Calculated properties

## wurtzite AlN co-doped with Mg (12.5% of cation sites) and Hf (12.5% of cation sites), no applied stress, one quasirandom Al<sub>36</sub>Mg<sub>6</sub>Hf<sub>6</sub>N<sub>48</sub> supercell, single-domain homogeneous reversal by way of the h-BN-type structure
r²SCAN+rVV10 results
volume per cation site at the transition state: 21.19 Å³
c/a at the transition state: 1.297
computed band gap (at the transition state): 2.17 eV

## t-Hf<sub>0.5</sub>Zr<sub>0.5</sub>O<sub>2</sub>:Ga (P42/nmc) with 6.25% Ga on the cation sublattice and 1.56% charge-compensating V_O on the O sublattice, epitaxially strained to the (111) plane of the polar phase at -3% biaxial strain, in its own lowest-energy orientation, single Hf<sub>15</sub>Zr<sub>15</sub>Ga<sub>2</sub>O<sub>63</sub> SQS
r²SCAN results
remark: the same calculation in r2SCAN+rVV10 missed its lab check; the tetragonal cell is distorted, and is tetragonal only on average
energy relative to the antipolar Pbca film: -47.0 meV per formula unit

## reaction SiH2Cl2* → SiH2Cl* + Cl* on Co/Si-terminated CoSi(100) precovered with 8.5 Cl per nm², lateral cell area: 1.17 nm²
RPBE//rev-vdW-DF2 results
remark: the layer rearranges into a higher form than its reference, and a lower one may exist
transition-state energy referenced to the vapor-phase reactant: 4.41 eV

## a-InGaO (In:Ga = 1:2), In atom (bonded to 5 O; to 6 O without the defect; 2.30 Å from the defect) at an O vacancy (charge 0; the missing O was bonded to 2 In and 2 Ga; nearest metals Ga at 1.5 Å, In at 1.9 Å, In at 2.3 Å, Ga at 2.5 Å and Ga at 3.4 Å)
LAK on r²SCAN geometries results
remark: such values missed their lab check, which had only other elements; a learned potential made the glass
¹¹⁵In C_Q: 280 MHz

## bare Ru(0001), RuO4 adsorbed on a full inhibitor layer of 3-hexyne (bound by hexyne → C6H9* + ½ H2; 3.2 per nm²), 1.57 nm² cell, gas at 10 Pa
transition-state theory on r²SCAN+rVV10 results
remark: not checked against measurements; the adsorbed precursor is ionized, so this holds only at about one per cell; with estimated vibrations
log₁₀ of the equilibrium fractional surface coverage of the undissociated molecule at 250 °C, reactions excluded: -1.9

## a free-standing (011) film of 5 cation layers cut from antipolar orthorhombic (Pbca) ZrO2, indexed on a 10.1 × 5.3 × 5.1 Å cell, bare
r²SCAN+rVV10 results
remark: the same calculation in HSE06 missed its lab check; the k-mesh can miss a band edge
IP (bulk VBM, average of both sides): 6.76 eV

## Si(100)(2×1) with two Cl atoms per dimer (one on each Si), etch step (*Si)2(*SiCl)SiCl + HF(g) → (*Si)2SiClF + *SiHCl (HF breaking the Si-Si dimer bond), 1.18 nm² slab model
transition-state theory on HSE06-D3(BJ)//r²SCAN+rVV10 with a ωB97M-V cluster correction results
remark: r2SCAN+rVV10 missed its lab check on barriers
log base 10 of the number of barrier crossings per second per open site from the gas at 25 °C and 1 Torr: -24.0
log base 10 of the number of barrier crossings per second per open site from the gas at 250 °C and 1 Torr: -12.4
log base 10 of the number of barrier crossings per second per open site from the gas at 600 °C and 1 Torr: -6.0
base-10 logarithm of the first-order rate constant in s⁻¹ for reaction of the adsorbed reactant at 25 °C: -17.1

## C [Fd-3m], Vac<sub>C</sub> center, ground-state configuration in each charge state
HSE06 results
isotropic elastic dipole in charge state -1 with the Fermi level at the VBM (positive for lattice expansion): 1.9 eV